First-principles data

* RuGe (Pm-3m), (110) surface, 17.0 Å film: PBEsol surface energy σ 1.55 J/m²